When an H-decorated N dangling bond with two Si neighbours near the interface of Si3N4 on the polar surfaces of Al0.25Ga0.75N (5.3 Å into amorphous Si3N4 from interface 1 (metal-polar Al0.25Ga0.75N(0001)/Si3N4)) is calculated with HSE06 (remark: one site in one model; a lower structure may be missing; a form with H as a separate proton is probably lower; not checked against measurements), the binding energy of H referenced to interstitial H (5.7 Å into the amorphous Si3N4), Fermi energy at the VBM of Al0.25Ga0.75N, positive = bound is -1.92 eV.